First-principles data

We ran r2SCAN on r2SCAN+rVV10 geometries on a C atom (bonded to 3 H and Si; one of 3 alike) of intact adsorbed SiMe3(NMe2) on pristine W(110) (θ = 0.88 nm⁻²) (remark: the hole is probably overscreened in this small cell; a charge-transfer final state, so the main line may lie higher) and found that its Bader charge of C with the core hole (hole charge included) is -1.42 e and its change in adsorbate Bader electron population from the ground state to the core-hole state (overestimates electron transfer) is 0.55. When the reaction cyclo[C(CH)CCHCHCH]* → cyclo[C(CH)CCCHCH]* + H* on Si-terminated PtSi(011) (axes b < a < c) is calculated with RPBE//rev-vdW-DF2, the energy barrier for the surface reaction from the adsorbed initial state is 2.67 eV. When a Ta_i center in cubic boron monoarsenide (defect charge of +1) is calculated with HSE06 hybrid DFT (remark: from a small supercell, whose images affect the defect strongly), the d(Ta–As) for the 4th–6th nearest As atoms is 2.63 Å and the k_stretch(Ta–As) for the 4th–6th nearest As is 8.7 eV/Å². When the etch step (*O)SiF3 + HF(g) + NH3(g) → *OH + NH3(g) + SiF4(g) (HF breaking the last Si-O back bond, with NH3 as the proton's relay; once the site has reacted with 2 HF) on amorphous SiO2 with an OH coverage of 4.1 nm⁻² (starting geometry around one Si atom: Si-F bonds of 1.56, 1.57 and 1.57 Å, Si-O bond of 1.60 Å, in a cell of 1.45 nm²) is calculated with r2SCAN+rVV10 (remark: one patch of a glass that a learned potential made; one site of one small amorphous model; the surface is metastable, as it has a lower form), the r(O–H) for the newly formed bond, product is 0.97 Å.